DFT results

Task: estimate the PET-OMat-S (machine-learned potential) result for SnNi6W in P4/mmm.
Answer: single-crystal elastic constant C44 88.51 GPa, Voigt-Reuss-Hill Poisson ratio ν_VRH 0.333, longitudinal wave velocity of the polycrystalline aggregate 5.102 km/s, vt (polycrystal) 2.556 km/s and elastic Debye temperature θD 368.1 K

Task: estimate the r2SCAN result for NaFeS3 in R-3.
Answer: single-crystal elastic constant C44 8.34 GPa, Voigt-Reuss-Hill Poisson ratio ν_VRH 0.377, longitudinal wave velocity of the polycrystalline aggregate 4.414 km/s, vt (polycrystal) 1.962 km/s and elastic Debye temperature θD 246.6 K

Q: What does GAM give for SnAuNi2 in Fm-3m?
A: The single-crystal elastic constant C44 is 102.4 GPa and the Voigt-Reuss-Hill Poisson ratio ν_VRH is 0.330.

Task: estimate the PET-OMat-S (machine-learned potential) result for In4P3Sb in I-42m.
Answer: single-crystal elastic constant C44 37.85 GPa, Voigt-Reuss-Hill Poisson ratio ν_VRH 0.267, empirically estimated Vickers hardness 4.264 GPa, longitudinal wave velocity of the polycrystalline aggregate 4.270 km/s, vt (polycrystal) 2.408 km/s and elastic Debye temperature θD 260.4 K

Q: What does PET-OMat-S (machine-learned potential) give for Lu4SnC2Bi in P-6m2?
A: The single-crystal elastic constant C44 is 46.62 GPa, the Voigt-Reuss-Hill Poisson ratio ν_VRH is 0.230, the longitudinal wave velocity of the polycrystalline aggregate is 3.882 km/s, the vt (polycrystal) is 2.300 km/s and the elastic Debye temperature θD is 274.4 K.

Q: What does MACE-MPA-0 (machine-learned potential) give for Ni2VZrGe4 in P4mm?
A: The single-crystal elastic constant C44 is 79.07 GPa, the Voigt-Reuss-Hill Poisson ratio ν_VRH is 0.280, the longitudinal wave velocity of the polycrystalline aggregate is 5.213 km/s, the vt (polycrystal) is 2.881 km/s and the elastic Debye temperature θD is 385.3 K.

Q: What does PBEsol give for MgZnIn in F-43m?
A: The single-crystal elastic constant C44 is 30.90 GPa, the free-carrier plasma energy averaged over all directions is 7.187 eV, the bulk resistivity × MFP, directional mean is 11.14 10⁻¹⁶ Ω m², the Voigt-Reuss-Hill Poisson ratio ν_VRH is 0.273, the longitudinal wave velocity of the polycrystalline aggregate is 4.090 km/s and the vt (polycrystal) is 2.287 km/s.

Q: What does MACE-MPA-0 (machine-learned potential) give for Ag2Ni5 in I4/mmm?
A: The single-crystal elastic constant C44 is 73.24 GPa, the Voigt-Reuss-Hill Poisson ratio ν_VRH is 0.360, the longitudinal wave velocity of the polycrystalline aggregate is 4.749 km/s, the vt (polycrystal) is 2.223 km/s and the elastic Debye temperature θD is 317.8 K.

Task: estimate the PET-OMAD-S (machine-learned potential) result for SnZr6Mg in P-6m2.
Answer: single-crystal elastic constant C44 40.61 GPa, Voigt-Reuss-Hill Poisson ratio ν_VRH 0.315, longitudinal wave velocity of the polycrystalline aggregate 4.644 km/s, vt (polycrystal) 2.411 km/s and elastic Debye temperature θD 288.6 K

Q: What does SevenNet-l3i5 (machine-learned potential) give for Cu6TeSe6 in R-3m?
A: The single-crystal elastic constant C44 is 21.39 GPa, the Voigt-Reuss-Hill Poisson ratio ν_VRH is 0.292, the longitudinal wave velocity of the polycrystalline aggregate is 3.316 km/s, the vt (polycrystal) is 1.797 km/s and the elastic Debye temperature θD is 214.5 K.

Task: estimate the SOGGA result for PdRuSi in F-43m.
Answer: single-crystal elastic constant C44 44.15 GPa, Voigt-Reuss-Hill Poisson ratio ν_VRH 0.356, longitudinal wave velocity of the polycrystalline aggregate 5.910 km/s, vt (polycrystal) 2.791 km/s and elastic Debye temperature θD 383.5 K

Q: What does PBEsol give for ZnCoRuTa in F-43m?
A: The single-crystal elastic constant C44 is 119.3 GPa, the Voigt-Reuss-Hill Poisson ratio ν_VRH is 0.317, the longitudinal wave velocity of the polycrystalline aggregate is 5.461 km/s, the vt (polycrystal) is 2.828 km/s and the elastic Debye temperature θD is 396.7 K.

Q: What does PET-OMat-S (machine-learned potential) give for MgSc2Cd in P4/mmm?
A: The single-crystal elastic constant C44 is 56.22 GPa, the Voigt-Reuss-Hill Poisson ratio ν_VRH is 0.283, the longitudinal wave velocity of the polycrystalline aggregate is 4.767 km/s, the vt (polycrystal) is 2.623 km/s and the elastic Debye temperature θD is 308.0 K.

Q: What does PET-MAD-S 1.6 (machine-learned potential) give for RhNaS2 in P-3m1?
A: The single-crystal elastic constant C44 is 33.26 GPa, the Voigt-Reuss-Hill Poisson ratio ν_VRH is 0.265, the longitudinal wave velocity of the polycrystalline aggregate is 5.320 km/s, the vt (polycrystal) is 3.009 km/s and the elastic Debye temperature θD is 381.9 K.

Q: What does PET-OMat-S (machine-learned potential) give for Fe2Pb2MgS5 in R3m?
A: The single-crystal elastic constant C44 is 40.48 GPa, the Voigt-Reuss-Hill Poisson ratio ν_VRH is 0.299, the longitudinal wave velocity of the polycrystalline aggregate is 4.109 km/s, the vt (polycrystal) is 2.201 km/s and the elastic Debye temperature θD is 269.5 K.

Q: What does LDA give for CaZnBr2 in R-3m (remark: doubtful: it relaxed to a cell whose proportions differ from the given one's by over 8%)?
A: The single-crystal elastic constant C44 is 4.52 GPa, the Voigt-Reuss-Hill Poisson ratio ν_VRH is 0.280, the longitudinal wave velocity of the polycrystalline aggregate is 2.527 km/s, the vt (polycrystal) is 1.397 km/s and the elastic Debye temperature θD is 147.0 K.

Task: estimate the PET-OMat-S (machine-learned potential) result for Au5Ti in P-62m.
Answer: single-crystal elastic constant C44 28.41 GPa, Voigt-Reuss-Hill Poisson ratio ν_VRH 0.380, longitudinal wave velocity of the polycrystalline aggregate 3.389 km/s, vt (polycrystal) 1.489 km/s and elastic Debye temperature θD 192.8 K

Task: estimate the PET-OMat-S (machine-learned potential) result for ReV7 in I4/mmm.
Answer: single-crystal elastic constant C44 16.11 GPa, Voigt-Reuss-Hill Poisson ratio ν_VRH 0.426, longitudinal wave velocity of the polycrystalline aggregate 5.299 km/s, vt (polycrystal) 1.907 km/s and elastic Debye temperature θD 270.5 K

Task: estimate the SevenNet-0 (machine-learned potential) result for TiZnBaSe4 in P4/nbm.
Answer: single-crystal elastic constant C44 9.39 GPa, Voigt-Reuss-Hill Poisson ratio ν_VRH 0.298, longitudinal wave velocity of the polycrystalline aggregate 2.767 km/s, vt (polycrystal) 1.483 km/s and elastic Debye temperature θD 158.3 K

Q: What does r2SCAN give for InSnRbBr6 in P312?
A: The single-crystal elastic constant C44 is 5.63 GPa, the Γ-point frequency of the computational cell's topmost phonon branch is 177.0 cm⁻¹, the Voigt-Reuss-Hill Poisson ratio ν_VRH is 0.373, the longitudinal wave velocity of the polycrystalline aggregate is 2.075 km/s, the vt (polycrystal) is 0.935 km/s and the elastic Debye temperature θD is 92.38 K.

Task: estimate the PET-OMat-S+D3(BJ) (machine-learned potential) result for MgCd3Pb2O8 in R-3m.
Answer: single-crystal elastic constant C44 27.97 GPa, Voigt-Reuss-Hill Poisson ratio ν_VRH 0.395, longitudinal wave velocity of the polycrystalline aggregate 4.537 km/s, vt (polycrystal) 1.891 km/s and elastic Debye temperature θD 262.6 K

Task: estimate the PET-MAD-S 1.6 (machine-learned potential) result for Pb6GeSn5 in P3m1.
Answer: single-crystal elastic constant C44 11.51 GPa, Voigt-Reuss-Hill Poisson ratio ν_VRH 0.330, longitudinal wave velocity of the polycrystalline aggregate 2.806 km/s, vt (polycrystal) 1.413 km/s and elastic Debye temperature θD 141.1 K

Q: What does PET-MAD-S 1.6 (machine-learned potential) give for ordered In0.5Ga0.5As0.25Sb0.75 in P3m1?
A: The single-crystal elastic constant C44 is 20.69 GPa, the Voigt-Reuss-Hill Poisson ratio ν_VRH is 0.279, the empirically estimated Vickers hardness is 3.709 GPa, the longitudinal wave velocity of the polycrystalline aggregate is 3.808 km/s, the vt (polycrystal) is 2.108 km/s and the elastic Debye temperature θD is 224.1 K.

Task: estimate the PBEsol result for CaAgGe in P63/mmc.
Answer: single-crystal elastic constant C44 35.92 GPa, free-carrier plasma energy averaged over all directions 5.068 eV, in-plane Drude plasma frequency 3.952 eV, c-axis Drude plasma frequency 6.769 eV, bulk resistivity × MFP, directional mean 13.46 10⁻¹⁶ Ω m² and in-plane ρλ product 21.46 10⁻¹⁶ Ω m²